DFT results

compound  space group  functional  result
MgIrZn4  P6/mmm  r2SCAN  absorptive part of the interband relative permittivity at 3 eV 14; absorptive part of the interband relative permittivity at 5 eV 8.1
Ga₂Pd₄La  P4₂/mnm  r2SCAN  absorptive part of the interband relative permittivity at 0.5 eV 67; absorptive part of the interband relative permittivity at 0.75 eV 49; absorptive part of the interband relative permittivity at 1 eV 32; absorptive part of the interband relative permittivity at 1.25 eV 32; absorptive part of the interband relative permittivity at 1.5 eV 24; absorptive part of the interband relative permittivity at 2 eV 21
Zn₁₇Gd₂  R3̄m  r2SCAN  absorptive part of the interband relative permittivity at 3 eV 22; absorptive part of the interband relative permittivity at 5 eV 5.5
In8Ga3Sn4  P-4m2  r2SCAN  absorptive part of the interband relative permittivity at 3 eV 6.3; absorptive part of the interband relative permittivity at 5 eV 1.5
Sn₂MgY  P4/mmm  r2SCAN  absorptive part of the interband relative permittivity at 0.5 eV 62; absorptive part of the interband relative permittivity at 0.75 eV 57; absorptive part of the interband relative permittivity at 1 eV 30; absorptive part of the interband relative permittivity at 1.25 eV 26; absorptive part of the interband relative permittivity at 1.5 eV 16; absorptive part of the interband relative permittivity at 2 eV 14
In₂Cu₉Mg  R3̄m  r2SCAN  absorptive part of the interband relative permittivity at 3 eV 8.5; absorptive part of the interband relative permittivity at 5 eV 5.1
Sn₃CaBa₄O₁₂  Im3̄m  r2SCAN  absorptive part of the interband relative permittivity at 0.5 eV 6.4; absorptive part of the interband relative permittivity at 0.75 eV 2.9; absorptive part of the interband relative permittivity at 1 eV 2.0; absorptive part of the interband relative permittivity at 1.25 eV 0.75; absorptive part of the interband relative permittivity at 1.5 eV 0.70; absorptive part of the interband relative permittivity at 2 eV 0.31
AlPdIrSc  F4̄3m  r2SCAN  absorptive part of the interband relative permittivity at 0.5 eV 30; absorptive part of the interband relative permittivity at 0.75 eV 39; absorptive part of the interband relative permittivity at 1 eV 41; absorptive part of the interband relative permittivity at 1.25 eV 17; absorptive part of the interband relative permittivity at 1.5 eV 9.6; absorptive part of the interband relative permittivity at 2 eV 9.1
Zn₆Au₄Sc  P6̄m2  r2SCAN  absorptive part of the interband relative permittivity at 0.5 eV 100; absorptive part of the interband relative permittivity at 0.75 eV 75; absorptive part of the interband relative permittivity at 1 eV 55; absorptive part of the interband relative permittivity at 1.25 eV 46; absorptive part of the interband relative permittivity at 1.5 eV 33; absorptive part of the interband relative permittivity at 2 eV 22
Zr3Te2S4  P3m1  r2SCAN+rVV10  absorptive part of the interband relative permittivity at 3 eV 8.6; absorptive part of the interband relative permittivity at 5 eV 7.9
CaLaNi6Pt2B2  P6/mmm  r2SCAN  absorptive part of the interband relative permittivity at 3 eV 14; absorptive part of the interband relative permittivity at 5 eV 6.7
Ta₅TiC₄  C2/m  r2SCAN  absorptive part of the interband relative permittivity at 3 eV 17; absorptive part of the interband relative permittivity at 5 eV 11